## LiMgGa (space group P-3m1)
r2SCAN results
flat-surface solar absorptance: 25 %
localized surface plasmon resonance quality factor −ε$_1$/ε$_2$ at 300 nm: 2.45
reflectance R at λ = 300 nm: 80 %
luminous transmittance in daylight (10 nm film): 15 %

## Pd$_2$CuIn (space group I4/mmm)
r2SCAN results
flat-surface solar absorptance: 33 %
localized surface plasmon resonance quality factor −ε$_1$/ε$_2$ at 633 nm: 0.42
reflectance R at λ = 633 nm: 59 %
luminous transmittance in daylight (10 nm film): 31 %
reflectance contrast between polarisations at 633 nm: 10 points
intermediate-to-maximum principal plasma frequency ratio: 0.72

## MgPt$_2$Ga$_2$Ge (space group P$\bar{4}$m2)
r2SCAN results
flat-surface solar absorptance: 27 %
localized surface plasmon resonance quality factor −ε$_1$/ε$_2$ at 532 nm: 0.90
reflectance R at λ = 532 nm: 61 %
luminous transmittance in daylight (10 nm film): 45 %
reflectance contrast between polarisations at 532 nm: 13 points
intermediate-to-maximum principal plasma frequency ratio: 1

## Y$_2$HS$_2$ (space group P6$_3$/mmc)
r2SCAN+rVV10 results
flat-surface solar absorptance: 64 %
localized surface plasmon resonance quality factor −ε$_1$/ε$_2$ at 633 nm: 0.00
reflectance R at λ = 633 nm: 28 %

## In$_6$PbTe$_2$ (space group I4mm)
r2SCAN results
flat-surface solar absorptance: 31 %
localized surface plasmon resonance quality factor −ε$_1$/ε$_2$ at 350 nm: 0.89
reflectance R at λ = 350 nm: 63 %
luminous transmittance in daylight (10 nm film): 20 %
reflectance contrast between polarisations at 350 nm: 13 points
intermediate-to-maximum principal plasma frequency ratio: 1

## InTiS2 (space group R-3m)
r2SCAN+rVV10 results
flat-surface solar absorptance: 44 %
localized surface plasmon resonance quality factor −ε$_1$/ε$_2$ at 633 nm: 0.36
reflectance R at λ = 633 nm: 56 %

## LiMg$_2$In$_2$ (space group Immm)
r2SCAN results
flat-surface solar absorptance: 22 %
localized surface plasmon resonance quality factor −ε$_1$/ε$_2$ at 300 nm: 2.63
reflectance R at λ = 300 nm: 80 %
luminous transmittance in daylight (10 nm film): 16 %
reflectance contrast between polarisations at 300 nm: 10 points
intermediate-to-maximum principal plasma frequency ratio: 0.91

## Th$_2$IrC$_2$ (space group I4/mmm)
r2SCAN results
flat-surface solar absorptance: 48 %
localized surface plasmon resonance quality factor −ε$_1$/ε$_2$ at 633 nm: 0.00
reflectance R at λ = 633 nm: 49 %
luminous transmittance in daylight (10 nm film): 32 %

## Mg$_2$AuGa$_3$ (space group R$\bar{3}$m)
r2SCAN results
flat-surface solar absorptance: 15 %
localized surface plasmon resonance quality factor −ε$_1$/ε$_2$ at 300 nm: 1.80
reflectance R at λ = 300 nm: 75 %
luminous transmittance in daylight (10 nm film): 19 %
reflectance contrast between polarisations at 300 nm: 13 points

## LiMo$_6$S$_8$ (space group R$\bar{3}$)
r2SCAN results
flat-surface solar absorptance: 61 %
luminous transmittance in daylight (200 nm film): 0.0 %
intermediate-to-maximum principal plasma frequency ratio: 0.84
reflectance R at λ = 555 nm: 38 %
localized surface plasmon resonance quality factor −ε$_1$/ε$_2$ at 555 nm: 0.00
reflectance contrast between polarisations at 555 nm: 4 points

## SrIn2C4 (space group P6/mmm)
r2SCAN+rVV10 results
flat-surface solar absorptance: 50 %
localized surface plasmon resonance quality factor −ε$_1$/ε$_2$ at 633 nm: 0.00
reflectance R at λ = 633 nm: 42 %
luminous transmittance in daylight (10 nm film): 23 %
reflectance contrast between polarisations at 633 nm: 15 points
intermediate-to-maximum principal plasma frequency ratio: 1

## pyrite-type PdSb$_2$
r2SCAN results
flat-surface solar absorptance: 38 %
localized surface plasmon resonance quality factor −ε$_1$/ε$_2$ at 555 nm: 0.00
reflectance R at λ = 555 nm: 64 %
luminous transmittance in daylight (10 nm film): 13 %
reflectance contrast between polarisations at 555 nm: 0 points

## Nb$_2$CN (space group P4/mmm)
r2SCAN results
flat-surface solar absorptance: 23 %
localized surface plasmon resonance quality factor −ε$_1$/ε$_2$ at 800 nm: 1.79
reflectance R at λ = 800 nm: 85 %
luminous transmittance in daylight (10 nm film): 43 %
reflectance contrast between polarisations at 800 nm: 9 points
intermediate-to-maximum principal plasma frequency ratio: 1

## CaPb (space group P4/mmm)
r2SCAN results
flat-surface solar absorptance: 33 %
localized surface plasmon resonance quality factor −ε$_1$/ε$_2$ at 633 nm: 0.85
reflectance R at λ = 633 nm: 73 %
luminous transmittance in daylight (10 nm film): 51 %
reflectance contrast between polarisations at 633 nm: 43 points

## Cs2MoAs2 (space group R-3)
r2SCAN results
flat-surface solar absorptance: 68 %
luminous transmittance in daylight (200 nm film): 1 %
intermediate-to-maximum principal plasma frequency ratio: 0.29
reflectance R at λ = 555 nm: 33 %
localized surface plasmon resonance quality factor −ε$_1$/ε$_2$ at 555 nm: 0.00
reflectance contrast between polarisations at 555 nm: 4 points

## BaBi$_3$ (space group Pm$\bar{3}$m)
r2SCAN+rVV10 results
flat-surface solar absorptance: 25 %
localized surface plasmon resonance quality factor −ε$_1$/ε$_2$ at 800 nm: 1.15

## KIn2Sn2 (space group I4/mmm)
r2SCAN results
flat-surface solar absorptance: 43 %
localized surface plasmon resonance quality factor −ε$_1$/ε$_2$ at 555 nm: 0.18
reflectance R at λ = 555 nm: 63 %
luminous transmittance in daylight (10 nm film): 18 %
reflectance contrast between polarisations at 555 nm: 10 points
intermediate-to-maximum principal plasma frequency ratio: 1

## CsCl-type MgPd (space group Pm$\bar{3}$m)
r2SCAN results
flat-surface solar absorptance: 24 %
localized surface plasmon resonance quality factor −ε$_1$/ε$_2$ at 532 nm: 0.86
reflectance R at λ = 532 nm: 61 %
luminous transmittance in daylight (10 nm film): 43 %

## CsCl-type LuPd (space group Pm$\bar{3}$m)
r2SCAN results
flat-surface solar absorptance: 32 %
localized surface plasmon resonance quality factor −ε$_1$/ε$_2$ at 633 nm: 1.76
reflectance R at λ = 633 nm: 75 %
luminous transmittance in daylight (10 nm film): 61 %
reflectance contrast between polarisations at 633 nm: 0 points
avg. imaginary dielectric constant from band-to-band transitions (800–2500 nm): 7.0

## PdTe2 (space group P-3m1)
r2SCAN results
flat-surface solar absorptance: 26 %
localized surface plasmon resonance quality factor −ε$_1$/ε$_2$ at 250 nm: 0.00
reflectance R at λ = 250 nm: 26 %
luminous transmittance in daylight (10 nm film): 22 %
reflectance contrast between polarisations at 250 nm: 19 points

## ordered Ba$_{1.5}$Sr$_{0.5}$Ir (space group P$\bar{3}$m1)
r2SCAN results
flat-surface solar absorptance: 63 %
luminous transmittance in daylight (200 nm film): 0.0 %

## Sr$_4$In$_3$Ge$_4$ (space group C2/m)
r2SCAN results
flat-surface solar absorptance: 48 %
localized surface plasmon resonance quality factor −ε$_1$/ε$_2$ at 300 nm: 0.54
reflectance R at λ = 300 nm: 54 %
luminous transmittance in daylight (10 nm film): 24 %
reflectance contrast between polarisations at 300 nm: 7 points

## IrTe (space group P63/mmc)
r2SCAN+rVV10 results
flat-surface solar absorptance: 33 %
intermediate-to-maximum principal plasma frequency ratio: 0.79
volume-normalized absorption cross-section of a small spherical particle in water, averaged over λ = 400–700 nm: 24.7 μm² per μm³

## 1T-TiTe$_2$ (space group P$\bar{3}$m1)
r2SCAN+rVV10 results
flat-surface solar absorptance: 55 %
localized surface plasmon resonance quality factor −ε$_1$/ε$_2$ at 633 nm: 0.00
reflectance R at λ = 633 nm: 33 %

## AuGa$_8$ (space group R$\bar{3}$m)
r2SCAN results
flat-surface solar absorptance: 9 %
localized surface plasmon resonance quality factor −ε$_1$/ε$_2$ at 633 nm: 2.36
reflectance R at λ = 633 nm: 89 %
luminous transmittance in daylight (10 nm film): 11 %
reflectance contrast between polarisations at 633 nm: 9 points
avg. imaginary dielectric constant from band-to-band transitions (800–2500 nm): 83.8

## 1T-SiTe2 (space group P-3m1)
r2SCAN+rVV10 results
flat-surface solar absorptance: 61 %
localized surface plasmon resonance quality factor −ε$_1$/ε$_2$ at 633 nm: 0.00
reflectance R at λ = 633 nm: 38 %

## ScCu$_2$ (space group I4/mmm)
r2SCAN+rVV10 results
flat-surface solar absorptance: 49 %
localized surface plasmon resonance quality factor −ε$_1$/ε$_2$ at 633 nm: 0.00
reflectance R at λ = 633 nm: 44 %

## ZrTe$_3$ (space group P2$_1$/m)
r2SCAN+rVV10 results
flat-surface solar absorptance: 57 %
localized surface plasmon resonance quality factor −ε$_1$/ε$_2$ at 633 nm: 0.00
reflectance R at λ = 633 nm: 40 %

## CsZr$_2$Te$_6$ (space group Immm)
r2SCAN+rVV10 results
flat-surface solar absorptance: 59 %
localized surface plasmon resonance quality factor −ε$_1$/ε$_2$ at 633 nm: 0.00
reflectance R at λ = 633 nm: 33 %

## Tl$_2$TiS$_2$ (space group P$\bar{3}$m1)
r2SCAN+rVV10 results
flat-surface solar absorptance: 44 %
localized surface plasmon resonance quality factor −ε$_1$/ε$_2$ at 633 nm: 0.19
reflectance R at λ = 633 nm: 48 %

## CaSb$_2$ (space group P2$_1$/m)
r2SCAN results
flat-surface solar absorptance: 48 %
localized surface plasmon resonance quality factor −ε$_1$/ε$_2$ at 300 nm: 0.19
reflectance R at λ = 300 nm: 49 %
luminous transmittance in daylight (10 nm film): 18 %
reflectance contrast between polarisations at 300 nm: 6 points

## YCuAl2 (space group Cmcm)
r2SCAN results
flat-surface solar absorptance: 42 %
localized surface plasmon resonance quality factor −ε$_1$/ε$_2$ at 300 nm: 0.41
reflectance R at λ = 300 nm: 53 %
luminous transmittance in daylight (10 nm film): 18 %
reflectance contrast between polarisations at 300 nm: 14 points
intermediate-to-maximum principal plasma frequency ratio: 0.87